Calculated properties

r2SCAN meta-GGA run on Zr5N6 (zirconium nitride) (Cmcm) finished: modulus of rigidity (G) = 111 GPa, Young's modulus = 288 GPa
r2SCAN meta-GGA run on HfGe3 (hafnium germanide) (Imma) finished: E_f = -0.31 eV atom⁻¹
r2SCAN meta-GGA run on Sc3S4 (C2/m) finished: E_f = -2.22 eV atom⁻¹
r2SCAN meta-GGA run on Zr2TaSe (zirconium tantalum selenide) (P4/nmm) finished: modulus of rigidity (G) = 41 GPa, Young's modulus = 100 GPa
r2SCAN meta-GGA run on B2S3(100) surface (I213) finished: ionization potential = 5.53 eV
r²SCAN+rVV10 run on Y2VTe5 (yttrium vanadium telluride) (C2/m) finished: cell volume per atom = 31.6 Å³ per atom
HSE06 hybrid DFT run on MnSiO4 (I41md) finished: magnetic moment per atom = 0.00 Bohr magnetons per atom
r2SCAN meta-GGA run on SmRu2Si2 (samarium ruthenium silicide) (I4/mmm), ISPIN = 1 finished: density = 8.01 g/cm³, N(EF) = 0.419 per eV per atom
r2SCAN meta-GGA run on RbW4O12 (rubidium tungsten oxide) (Im-3m) finished: density = 7.42 g/cm³, signed distance to the hull of all other phases (positive above) = 101 meV per atom, atomisation energy per atom = 6.19 eV atom⁻¹, N(EF) = 0.12 per eV per atom
HSE06 hybrid DFT run on AsTeBr (F-43m) finished: calculated VBM–CBM gap = 1.55 eV
r2SCAN meta-GGA run on InZr2SiN5 (P21/m) finished: calculated Eg^dir = 2.12 eV
r²SCAN+DMFT at 600 K with a fixed double counting, paramagnetic run on TiCr2GeC2 (P63/mmc), double counting: fixed, bands: r2scan, kelvin: 600 finished: paramagnetic DMFT band gap = 0.0 eV, largest long-lived local moment of the paramagnet along a single axis from dynamical mean-field theory = 0.85 μB, maximum DMFT instantaneous local moment √⟨m_z²⟩ = 2.10 μB